DFT results

- NiWO4 (P2/c): r²SCAN+U formation energy -1.94 eV per atom [lab value: formation enthalpy = -1128 kJ/mol, or -1.9482 eV/atom (298 K)]
- Al3Ag5Se6I2 (I-43m): r²SCAN+rVV10 formation energy -0.57 eV per atom
- Ir2Gd3Te (Pmn21), (010) facet: r²SCAN+rVV10 work function 4.47 eV
- Nb2CsGe2As2 (I4/mmm): r²SCAN+rVV10 bulk modulus 79 GPa
- IrRu7O16 (Immm): r²SCAN bulk modulus 264 GPa
- Nb2TaCeC4 (R-3m): r²SCAN formation energy -0.58 eV per atom
- Sr2MgSi2 (P4/mbm): r²SCAN volume 27.0 Å³ per atom
- Pd3K4S2 (P-3m1): HSE06 with spin-orbit coupling theoretical band gap 0.34 eV
- Ni3H2N8O24 (P21/c): r²SCAN+U+rVV10 volume 11.0 Å³ per atom
- Ba7OTe6 (R-3): r²SCAN+rVV10 volume 39.6 Å³ per atom
- Dion–Jacobson layered perovskite Ta3Ba2CsO10: r²SCAN+rVV10 volume 15.4 Å³ per atom
- Ti11Zr3Au2Sr16O48 (P1): G0W0 with the Bethe-Salpeter equation (from r²SCAN) theoretical optical gap by G0W0 and the Bethe-Salpeter equation 1.73 eV, theoretical binding energy of the exciton that the optical gap counts 0.38 eV